Calculated properties

elementary step W(C2H5)F2* + * → WF2* + C2H5* on W(110); r2SCAN+rVV10//rev-vdW-DF2 (remark: the same calculation in rev-vdW-DF2 missed its lab check); reaction barrier measured from the adsorbed reactant: 0.57 eV
elementary step MoH(CO)3* + * → MoH(CO)2* + CO* on Mo(110); r2SCAN+rVV10//rev-vdW-DF2 (remark: the same calculation in rev-vdW-DF2 missed its lab check); reaction barrier measured from the adsorbed reactant: 0.18 eV
cleavage of chain-like *C6 into *CCCC and *C2 on the (111) facet of Rh, chain-C6: a chain of bare carbon atoms; RPBE//rev-vdW-DF2; reaction barrier measured from the adsorbed reactant: 1.67 eV
decomposition of adsorbed MoO2(NH3)Br2 to adsorbed MoO2Br2 and NH3 over the Mo/N-terminated (001) surface of β-Mo2N; optB88-vdW//rev-vdW-DF2 (remark: the same calculation in rev-vdW-DF2 missed its lab check); reaction barrier measured from the adsorbed reactant: 0.86 eV
reaction Ir(C2H4)(Cp)* → Ir(C2H4)* + (Cp)* on Si-terminated IrSi(011) (axes b < a < c); RPBE//rev-vdW-DF2; reaction barrier measured from the adsorbed reactant: 0.55 eV
CH3NCH2(ads) → CH2NCH2(ads) + H(ads) on the Ir(111) surface; rev-vdW-DF2 (remark: this method missed its lab check); reaction barrier measured from the adsorbed reactant: 0.87 eV; transition-state energy referenced to the vapour-phase reactant: -1.11 eV
elementary step Ru(CH2CHCHCH2)(CO)2* + * → Ru(CO)2* + CH2CHCHCH2* on Ru(0001); r2SCAN+rVV10//rev-vdW-DF2 (remark: the same calculation in rev-vdW-DF2 missed its lab check; the saddle has no imaginary mode on a rigid slab); reaction barrier measured from the adsorbed reactant: 0.24 eV
reaction Ti(N(CH3)2)3(Cp)* → Ti(CH3NCH2)(N(CH3)2)2(Cp)* + H* on Al-terminated γ-TiAl(110); r2SCAN+rVV10//rev-vdW-DF2 (remark: the same calculation in rev-vdW-DF2 missed its lab check; the slab's lower magnetic state isn't used); reaction barrier measured from the adsorbed reactant: 1.09 eV; transition-state energy referenced to the vapour-phase reactant: -0.06 eV
reaction Ru(EtCp)* → Ru(cyclo[C(CHCH3)CHCHCHCH])* + H* on Ru/Si-terminated CsCl-type RuSi(110); r2SCAN+rVV10//rev-vdW-DF2 (remark: the same calculation in rev-vdW-DF2 missed its lab check); reaction barrier measured from the adsorbed reactant: 1.19 eV
CNH* → NH* + C* on Al-terminated Al3Ti(110); optB88-vdW//rev-vdW-DF2 (remark: the same calculation in rev-vdW-DF2 missed its lab check); reaction barrier measured from the adsorbed reactant: 0.46 eV
Ti(NH)F2(a) → Ti(NH)F(a) + F(a) on TiN(100)-N/Ti; RPBE//rev-vdW-DF2; reaction barrier measured from the adsorbed reactant: 1.66 eV
CHCHCHCHC* dissociation into CHCHCH* and CHC* on the Al/Ir-terminated IrAl(110) surface; rev-vdW-DF2 (remark: this method missed its lab check); reaction barrier measured from the adsorbed reactant: 1.02 eV
the reaction Co(iPr-amd)* → Co* + iPr-amd* on Si-terminated CoSi2(111), iPr-amd: N,N'-diisopropylacetamidinate; rev-vdW-DF2 (remark: this method missed its lab check; the saddle has no imaginary mode on a rigid slab); reaction barrier measured from the adsorbed reactant: 1.08 eV
CCHCHCC* dissociation into CHCC* and CHC* on the Al/Ni-terminated NiAl(110) surface; rev-vdW-DF2 (remark: this method missed its lab check); reaction barrier measured from the adsorbed reactant: 1.55 eV
dissociation of adsorbed CHCHCHCHCH into CHCHCCHCH* and H* on Al-terminated θ-CuAl2(001); r2SCAN+rVV10//rev-vdW-DF2 (remark: the same calculation in rev-vdW-DF2 missed its lab check); reaction barrier measured from the adsorbed reactant: 1.04 eV
reaction Rh(acac)2* → Rh(acac)* + acac* on Al/Rh-terminated RhAl(110), acac: acetylacetonate; rev-vdW-DF2 (remark: this method missed its lab check; the barrier may be far too high, as the path may not begin at the reactant's lowest pose); reaction barrier measured from the adsorbed reactant: 1.03 eV